{"formula": "cubic BP", "sg": "F-43m", "case": "fully relaxed (111)[-1-12] shear deformation", "xc": "r2SCAN", "bond distance r_B–P (bond with the largest elongation, shear strain 0%) [angstrom]": 1.964, "bond distance r_B–P (bond with the largest elongation, shear strain 1.4%) [angstrom]": 1.964, "bond distance r_B–P (bond with the largest elongation, shear strain 3.5%) [angstrom]": 1.965, "bond distance r_B–P (bond with the largest elongation, shear strain 7%) [angstrom]": 1.970, "bond distance r_B–P (bond with the largest elongation, shear strain 10.5%) [angstrom]": 1.979, "bond distance r_B–P (bond with the largest elongation, shear strain 14%) [angstrom]": 1.992}